CdI2-type FeBr2 [P-3m1] by DFT (LDA) => density of electronic states g(E) within roughly 0.2 eV on either side of the Fermi level 0.864 states/eV per atom, ⟨v$_{F}$⟩ 1.278 10⁵ m/s, electron spin polarization in an energy window around E$_{F}$ -100 %, largest local magnetic moment (spin contribution) 3.530 μ_B; vs measured: ordered moment 4.4 μB (CdI2 type, for Fe, extrapolated to 0 K)
AlGa$_{4}$NSb$_{4}$ [Cm] by DFT-PBE => calculated band-gap energy 0.00 eV
AlGaLu$_{2}$O$_{6}$ [Cm] by DFT-PBEsol => formation enthalpy -3.01 eV per atom
AlN, uniaxial strain ∥ [0001]: -1.6% by DFT (LDA) => electron effective mass 0.32 m_e